Simulation summary

## Ho2Si4CN6 in P21/c, #14, substitutional vanadium impurity at the Ho site, Wyckoff 4e, x = 0.16, y = 0.09, z = 0.42
r2SCAN with HSE06 band edges results
unpaired electrons outside 4f shells (charge +2): 0.00
unpaired electrons outside 4f shells (charge +1): 1
unpaired electrons outside 4f shells (charge 0): 2
unpaired electrons outside 4f shells (charge -1): 3

## dolomite (CaMg(CO3)2), substitutional Pm impurity at the Ca site (PmCa)
r2SCAN with HSE06 band edges results
unpaired electrons outside 4f shells (charge +1): 0.00
unpaired electrons outside 4f shells (charge 0): 1
unpaired electrons outside 4f shells (charge -1): 0.00
unpaired electrons outside 4f shells (charge -2): 1
unpaired electrons outside 4f shells (charge -3): 0.00

## TlDySe2 in R-3m, #166, substitutional Zr impurity at the Dy site (ZrDy)
r2SCAN+rVV10 with HSE06 band edges results
unpaired electrons outside 4f shells (charge +1): 0.00
unpaired electrons outside 4f shells (charge 0): 1
unpaired electrons outside 4f shells (charge -1): 2

## Nb2MoO8 in P1, #1, substitutional Tm impurity at the Nb site (TmNb), Wyckoff position 1a (0.37, 0.13, 0.26)
r2SCAN with HSE06 band edges results
unpaired electrons outside 4f shells (charge +2): 0.00
unpaired electrons outside 4f shells (charge +1): 1
unpaired electrons outside 4f shells (charge 0): 0.00
unpaired electrons outside 4f shells (charge -2): 0.00